Computed values

When AuCuF6 (gold copper fluoride) [R-3, No. 148] is calculated with DFT (PBEsol) (remark: without LO-TO splitting), the highest optical phonon frequency at Γ is 546 cm^-1.